DFT results

Nb₂PtTe₆ [C2/m, #12] / r²SCAN (remark: doubtful: it includes the strain energy of another functional's geometry) / enthalpy of formation: -0.5 eV per atom
AgAuNi₆ [P4/mmm, #123], spin-polarized, FM / WC (remark: doubtful: it includes the strain energy of another functional's geometry) / enthalpy of formation: 0.2 eV per atom
Ag₂AlCu [P4/mmm, #123] / PET-OMat-S (machine-learned potential) / enthalpy of formation: 0.0 eV per atom
Br₄Cl₂Pb₃ [P3̄m1, #164] / r2SCAN+rVV10 / enthalpy of formation: -1.3 eV per atom
Ba4Pd4Li3CdZn4 [R3m] / r²SCAN / enthalpy of formation: -0.4 eV per atom
MgPb₄Se₃Te₂ [R3̄m, #166] / r²SCAN / enthalpy of formation: -0.7 eV per atom
Ba₂Sb₂Sn [Immm, #71] / PBEsol / enthalpy of formation: -0.8 eV per atom
STi₃ [P6₃22, #182] / PBEsol / enthalpy of formation: -0.7 eV per atom
AuCu₄In [Cmmm, #65] / AM05 (remark: doubtful: it includes the strain energy of another functional's geometry) / enthalpy of formation: 0.0 eV per atom
Bi₅InTi₃ [P6/mmm, #191] / HSE06 (remark: doubtful: it includes the strain energy of another functional's geometry) / enthalpy of formation: -0.2 eV per atom
Fe₃Ni₄Pt [C2/m, #12] / HSE06 (remark: doubtful: it includes the strain energy of another functional's geometry) / enthalpy of formation: -0.2 eV per atom
Ru3NiSi4 [R3] / rMS-RPBEl (remark: doubtful: it includes the strain energy of another functional's geometry) / enthalpy of formation: -0.6 eV per atom